Computed values

C(CH2CH3)CH2CH2CHCHCH ring adsorbed on Mo(110) | detailed balance with unit sticking on RPBE//rev-vdW-DF2 (remark: the same calculation in rev-vdW-DF2 missed its lab check on binding energies) | log10 k_des (s⁻¹) at 200 °C: 11.3 | log10 k_des (s⁻¹) at 300 °C: 12.6 | log10 k_des (s⁻¹) at 400 °C: 13.5